First-principles data

* amorphous Al0.8Ca0.2OxNy (N/(N+O) = 0.41): r2SCAN+rVV10 (remark: a learned potential made the glass) mean Born effective charge of aluminum 2.55 e, mean Born effective charge of calcium 2.39 e, mean Born effective charge of nitrogen -2.35 e, mean Born effective charge of oxygen -2.05 e
* amorphous Si0.66Al0.34OxNy (N/(N+O) = 0.4): r2SCAN+rVV10 (remark: a learned potential made the glass) mean Born effective charge of aluminum 2.74 e, mean Born effective charge of nitrogen -2.21 e, mean Born effective charge of oxygen -1.86 e, mean Born effective charge of silicon 3.20 e